Computed values

## C2/c Cu6Sn5(100) on Fm-3m SrCl2(110)
r2SCAN+rVV10 with HSE06 band edges results
remark: this method failed a lab check: a barrier's change between two metals on one substrate
electron barrier: 2.83 eV
hole barrier: 3.82 eV

## Cu(111)/YTaO₄(010)
r2SCAN+rVV10 with HSE06 band edges results
remark: this method failed a lab check: a barrier's change between two metals on one substrate
electron barrier: 1.03 eV
hole barrier: 4.60 eV

## Au(110)/Li₂AgSb(110), lattice match 3
r2SCAN+rVV10 with HSE06 band edges results
remark: this method failed a lab check: a barrier's change between two metals on one substrate
electron barrier: 0.958 eV
hole barrier: -0.293 eV

## 1L ZrS₃ supported on Pd(100)
r2SCAN+rVV10 with HSE06 band edges results
remark: the sheet didn't stay whole; this method failed a lab check: a barrier's change between two contacts, against spectra
electron barrier: 0.521 eV
hole barrier: 1.50 eV

## ZrO₂(−111) (baddeleyite type)–Au(111) interface
r2SCAN+rVV10 with HSE06 band edges results
electron barrier: 1.96 eV
expt.: Au on ZrO2: Schottky barrier for electrons = 3.5 eV (ALD film on (100) Si, internal photoemission)

## Fm-3m Pt(111) on C2/c Al2Ge2O7(11-1)
r2SCAN+rVV10 with HSE06 band edges results
remark: this method failed a lab check: a barrier's change between two metals on one substrate
electron barrier: 1.92 eV
hole barrier: 3.74 eV

## HfO₂(−111) (baddeleyite type)–CuPd(110) interface
r2SCAN+rVV10 with HSE06 band edges results
electron barrier: 2.30 eV

## TaSi2 on Ge(110)
r2SCAN with HSE06 band edges results
electron barrier: 0.683 eV
hole barrier: -0.0305 eV

## ZrTe₂(0001)/TiO₂(101) (P4₂/mnm)
r2SCAN+rVV10 with HSE06 band edges results
remark: this method failed a lab check: a barrier's change between two metals on one substrate
electron barrier: 1.24 eV
hole barrier: 2.14 eV

## 1L ZrSe₂ supported on Ag(111)
r2SCAN+rVV10 with HSE06 band edges results
remark: this method failed a lab check: a barrier's change between two contacts, against spectra
electron barrier: 0.212 eV
hole barrier: 0.830 eV

## P21/m Pt6Si5(001) on P-3m1 TiS2(0001)
r2SCAN+rVV10 with HSE06 band edges results
remark: this method failed a lab check: a barrier's change between two metals on one substrate
electron barrier: 0.218 eV
hole barrier: 0.396 eV

## RuAl(100)/TeO₂(101)
r2SCAN+rVV10 with HSE06 band edges results
remark: this method failed a lab check: a barrier's change between two metals on one substrate
electron barrier: 2.07 eV
hole barrier: 2.05 eV

## Ti(0001) on YOF(0001) (rhombohedral oxyfluoride structure)
r2SCAN+rVV10 with HSE06 band edges results
electron barrier: 1.89 eV

## hexagonal C(0001)/Zn₂V₂O₇(110)
r2SCAN+rVV10 with HSE06 band edges results
remark: this method failed a lab check: a barrier's change between two metals on one substrate
electron barrier: 0.438 eV
hole barrier: 3.01 eV

## Ag(001) on Zr-ended CaZrO3(010) (orthorhombic perovskite structure)
r2SCAN+rVV10 with HSE06 band edges results
electron barrier: 2.18 eV

## Nb(100)/triclinic HfZrO₄(110) [baddeleyite (110)], lattice match 4
r2SCAN+rVV10 with HSE06 band edges results
remark: this method failed a lab check: a barrier's change between two metals on one substrate
electron barrier: 0.982 eV
hole barrier: 4.39 eV

## Pnma PtSi(101) on I4/mmm Ba2ZrS4(110)
r2SCAN+rVV10 with HSE06 band edges results
remark: this method failed a lab check: a barrier's change between two metals on one substrate
electron barrier: -0.337 eV
hole barrier: 1.70 eV

## LaBi(100)/BaSnO₃(100)
r2SCAN+rVV10 with HSE06 band edges results
remark: this method failed a lab check: a barrier's change between two metals on one substrate
electron barrier: -0.416 eV
hole barrier: 3.00 eV

## I4/mcm Hf2Ge(101) on 4H SiC(11-20)
r2SCAN+rVV10 with HSE06 band edges results
remark: this method failed a lab check: a barrier's change between two metals on one substrate
electron barrier: 1.47 eV
hole barrier: 1.67 eV

## Ag(111)/Ag₂BaSnSe₄(001)
r2SCAN+rVV10 with HSE06 band edges results
remark: this method failed a lab check: a barrier's change between two metals on one substrate
electron barrier: 0.595 eV
hole barrier: 0.277 eV

## cuprite-structured Cu₂O(111)–Ag(111) interface
r2SCAN+rVV10 with HSE06 band edges results
electron barrier: 0.953 eV

## Pnma NiGe(011) on P-3m1 BaMg2Sb2(0001)
r2SCAN+rVV10 with HSE06 band edges results
remark: this method failed a lab check: a barrier's change between two metals on one substrate
electron barrier: 0.506 eV
hole barrier: 0.660 eV

## R32 Ni3S2(10-11) on P4/nmm SrTiN2(001)
r2SCAN+rVV10 with HSE06 band edges results
remark: this method failed a lab check: a barrier's change between two metals on one substrate
electron barrier: 0.807 eV
hole barrier: 1.11 eV

## R32 Ni3Se2(10-11) on P41212 TeO2(101)
r2SCAN+rVV10 with HSE06 band edges results
remark: this method failed a lab check: a barrier's change between two metals on one substrate
electron barrier: 1.43 eV
hole barrier: 2.70 eV